Simulation summary

- (001)-oriented LiPoO2Br surface in P21/m, #11, 7.2 Å thick: HSE06 electron affinity 3.76 eV
- Sn2ZnSr in P21/m, #11, Ga_Zn, 25% Ga substitution: PBEsol density of states within about 0.4 eV of the Fermi level 0.250 states/eV per atom